Calculated properties

We ran DFT-HSE06 on zinc-blende CdO and found that its theoretical bandgap energy is 0.99 eV. In experiments on CdO (Fm-3m), the optical gap is 2.29 eV (polycrystal, direct, Burstein-shifted, electron concentration 0.9 to 1.6e20 cm-3, photocurrent quantum yield spectra).

When beta-SrUO4 is calculated with DFT-r2SCAN, the D_calc is 7.22 g cm⁻³, the ΔE vs. competing phases is 19 meV per atom and the cohesive energy is 6.54 eV/atom.